Simulation summary

## tetragonal As1 B2 P1 [I-42d, #122], uniaxial strain ε = -3% along [110]
HSE06 hybrid DFT results
calculated lowest direct bandgap: 1.738 eV

## Al5AsSb4 [R3m], -2.4% biaxial strain in the (0001) plane, other dimensions held
HSE06 hybrid DFT results
calculated lowest direct bandgap: 1.225 eV

## monoclinic Cd2 O7 P2 [C2/m, #12], in the Co2P2O7 lattice
HSE06 hybrid DFT results
calculated lowest direct bandgap: 6.409 eV

## Na2GeBr2Cl2 [Cmmm]
HSE06 hybrid DFT results
calculated lowest direct bandgap: 3.882 eV

## tetragonal ordered Mg0.4Zn0.6O [I-4m2, #119], 1.5 GPa
r2SCAN0 results
calculated lowest direct bandgap: 4.202 eV
expt.: Mg0.4Zn0.6O (alloy, wurtzite, P63mc): optical gap = 4.35 eV (film, 298 K, approximate, excitonic absorption edge, barrier layers, optical transmittance)

## orthorhombic Al1 As1 O4 [Cmcm, #63]
TASK results
calculated lowest direct bandgap: 4.928 eV

## zinc-blende GaSb [F-43m], +2.25% shear strain between [110] and [001]
HSE06 hybrid DFT results
calculated lowest direct bandgap: 0.702 eV
E(ε) − E(0): 2.098 meV/atom
stress in shear: 1.033 GPa
expt.: unstrained GaSb (cubic, F-43m): band gap = 0.7 eV (300 K)

## cubic ordered Sr0.75Ca0.25O [Pm-3m, #221]
WC results
calculated lowest direct bandgap: 3.240 eV

## trigonal Cd2 Mg1 S3 [P-3m1, #164], ε_biax = -1.5% in the (0001) plane
HSE06 hybrid DFT results
calculated lowest direct bandgap: 2.496 eV

## Mg3ZnO4 [P3m1], +1.5% biaxial strain in the (0001) plane, other dimensions held
PBE0 results
calculated lowest direct bandgap: 4.463 eV

## 2H-SnS2, ε_biax = -1.5% in the (0001) plane
HSE06+D3(BJ) results
calculated lowest direct bandgap: 2.800 eV
expt.: unstrained SnS2 (CdI2 type (C6), P-3m1): smallest direct gap = 2.88 eV (direct transition, optical absorption)

## rhombohedral Hf1 S6 Sn1 Zr1 [R3, #146], 2 GPa
HSE06+D3(BJ) results
calculated lowest direct bandgap: 1.827 eV